Computed values

Formula	Space group	Case	Method	CBM depth below vacuum [eV]
rhombohedral HgGe$_{2}$S$_{2}$	R$\bar{3}$m	(11$\bar{2}$0) surface plane, 5.4 Å film	optB88-vdW	4.08